r2SCAN predicts that YCoC (P42/mmc) (temperature: 300) (remark: without scattering by electrons or spins; metallic, and in good metals electrons carry most of the heat; the lattice part leaves out scattering by electrons, so may be too high) has a highest principal lattice thermal conductivity (LTC) at 300 K from an r2SCAN phonon BTE calculation of 46.19 W/(m K), an isotopically pure average lattice thermal conductivity at 300 K (r2SCAN, BTE) of 36.60 W/(m K), a lattice thermal conductivity along the a axis at 300 K from the Boltzmann transport equation with r2SCAN of 46.19 W/(m K), a component of the lattice thermal conductivity tensor along b at 300 K (DFT-r2SCAN, BTE) of 46.19 W/(m K) and a lattice thermal conductivity along [001] at 300 K obtained by solving the BTE with r2SCAN force constants of 16.01 W/(m K). r²SCAN+rVV10 gives RbK2InAs2 (Cmce, No. 64) a highest principal lattice thermal conductivity (LTC) at 300 K from an r2SCAN phonon BTE calculation of 1.00 W/(m K). r2SCAN predicts that HfB2O5 (P21/c) (temperature: 300) has a highest principal lattice thermal conductivity (LTC) at 300 K from an r2SCAN phonon BTE calculation of 15.84 W/(m K), an isotopically pure average lattice thermal conductivity at 300 K (r2SCAN, BTE) of 13.29 W/(m K), a four-phonon (4ph) share of scattering among the phonons responsible for heat transport at 300 K from the Peierls–Boltzmann equation in r2SCAN of 2.1 %, a mean free path above which phonons carry half of the heat at 300 K (Boltzmann transport, r²SCAN) of 132.6 nm, a lattice thermal conductivity along the a axis at 300 K from the Boltzmann transport equation with r2SCAN of 14.06 W/(m K) and a component of the lattice thermal conductivity tensor along b at 300 K (DFT-r2SCAN, BTE) of 11.83 W/(m K). r2SCAN predicts that TaCu3Po4 (P-43m, No. 215) (temperature: 300) has a highest principal lattice thermal conductivity (LTC) at 300 K from an r2SCAN phonon BTE calculation of 3.07 W/(m K), an isotopically pure average lattice thermal conductivity at 300 K (r2SCAN, BTE) of 3.08 W/(m K), a four-phonon (4ph) share of scattering among the phonons responsible for heat transport at 300 K from the Peierls–Boltzmann equation in r2SCAN of 11.1 %, a mean free path above which phonons carry half of the heat at 300 K (Boltzmann transport, r²SCAN) of 65.1 nm, a lattice thermal conductivity along the a axis at 300 K from the Boltzmann transport equation with r2SCAN of 3.07 W/(m K) and a component of the lattice thermal conductivity tensor along b at 300 K (DFT-r2SCAN, BTE) of 3.07 W/(m K).